ZrTaCr₂C₄ in R3̄m, #166 by PET-OMat-S (machine-learned potential) → bulk modulus K 207 GPa
antifluorite Rb₂O in Fm3̄m, #225 by hybrid DFT (HSE06) → bulk modulus K 27 GPa
VO₂ in I4₁/amd, #141 by BEEF-vdW → electronic DOS in a window of about ±0.2 eV centered on the Fermi energy 0.674 states/eV per atom, spin polarisation in the vicinity of the Fermi level 99.80 %, largest single-site spin moment (m_max) 1.101 μ_B, energy relative to the fluorite phase -301.3 meV/atom
Nb₂GaAl₃ in R3̄m, #166 by r2SCAN+SOC → E_form -0.33 eV/atom